formula, symmetry, system, functional, remark, result
Hf2S4Se2Ti, Cm, -, rVV10, without LO-TO splitting, highest optical phonon frequency at Γ 311 cm-1
ordered In0.25Ga0.75P0.75Sb0.25, P3m1, -, AM05, -, Voigt–Reuss–Hill shear modulus 36.86 GPa; isotropic Young's modulus in the Voigt–Reuss–Hill (VRH) scheme 93.02 GPa; elastic stiffness coefficient c11 115.7 GPa; elastic stiffness coefficient c12 45.89 GPa; elastic stiffness coefficient c13 29.70 GPa; elastic stiffness coefficient c33 144.6 GPa
Ca4Cd4SiGe3, I4mm, -, DFT-HSE06, -, formation energy from the elements -0.43 eV/atom
ordered AlP0.8Sb0.2, R3m, -, PET-OMAD-S (machine-learned potential), -, average volume per atom 21.9 Å³ per atom
InGa5As6, P3m1, on the lattice of InGa5P6, DFT-r2SCAN, -, minimum optical phonon frequency ω_min at the Γ point (imaginary modes negative) 28.65 cm-1
SrCdCu4O6 (strontium cadmium copper oxide), Pmm2, "+3.6% (001) biaxial strain, out-of-plane dimension fixed", DFT-HSE06, -, DOS within ~0.4 eV of EF 0.232 states/eV per atom; energy relative to the unstrained structure 28.76 meV/atom; mean in-plane stress σ∥ (positive = tensile) 9.605 GPa
BeZn2S3 (beryllium zinc sulfide), P3m1, at 1 GPa, CHGNet 0.3.0 (machine-learned potential), -, minimum optical phonon frequency ω_min at the Γ point (imaginary modes negative) 63.63 cm-1
AgCaCoH6 (silver calcium cobalt hydride), F-43m, -, LAK, -, theoretical band gap Eg 2.65 eV
ScAgS2, P3m1, -, PET-MAD-S 1.6 (machine-learned potential), -, average volume per atom 21.0 Å³ per atom
V-Ru compound V3Ru, Pm-3n, at the lattice parameters of V3Co, DFT (LDA), "doubtful: the average over energy may be far from the value at the Fermi level itself, and can even change the other way", DOS within ~0.2 eV of EF 0.776 states/eV per atom
ordered CdS0.25Se0.25Te0.5, P-42m, "[001], [100] shear strain component = +2.25%", Stillinger-Weber (force field), without LO-TO splitting, highest optical phonon frequency at Γ 340 cm-1
CaHfO3 (calcium hafnium oxide), R3c, -, DFT-HSE06, doubtful: two programs disagree under PBEsol; without LO-TO splitting, highest optical phonon frequency at Γ 799 cm-1
Mg2SSe, I-42d, -, DFT-r2SCAN, -, average volume per atom 24.4 Å³ per atom
La-Ag-Al compound La4AgAl, P4/mmm, -, BEEF-vdW, -, DOS within ~0.4 eV of EF 1.330 states/eV per atom
Ca2AgCuAs2 (calcium silver copper arsenide), P-6m2, -, DFT-HSE06, doubtful, CBM effective mass 0.06 m0
BeInAlSe4 (beryllium indium aluminum selenide), I-4, -, DFT-r2SCAN, -, directionally averaged hole effective mass (harmonic mean) 0.450 m0
Yb2BiTe (ytterbium bismuth telluride), R-3m, -, DFT-r2SCAN, doubtful: it relaxed to a cell whose proportions differ from the given one's by over 8%, formation energy from the elements -1.41 eV/atom
La2OS2, P4/nmm, -, optB88-vdW, doubtful: the gap is so narrow that the bands may be crossed or inverted, theoretical band gap Eg 0.09 eV
NbRuN2 (niobium ruthenium nitride), Pmc21, -, DFT-r2SCAN, -, average volume per atom 12.0 Å³ per atom
ScGaAl2N4, P-42m, -, DFT-PBEsol, -, formation energy from the elements -1.26 eV/atom
V-Ru-Pt-Au compound VRuPtAu, Pmmm, -, MACE-MPA-0 (machine-learned potential), without LO-TO splitting, highest optical phonon frequency at Γ 205 cm-1
TiS3 (titanium sulfide), Cmcm, "(010) biaxial strain, ε = +1.5%", rVV10, -, energy relative to the unstrained structure 3.822 meV/atom; mean in-plane stress σ∥ (positive = tensile) 2.053 GPa
Cd2MgS2Se, Imm2, at 3 GPa, r2SCAN+rVV10, -, average volume per atom 24.1 Å³ per atom
ordered CdSe0.5S0.5, P3m1, "(1,1) superlattice", DFT-PBEsol, -, average volume per atom 26.4 Å³ per atom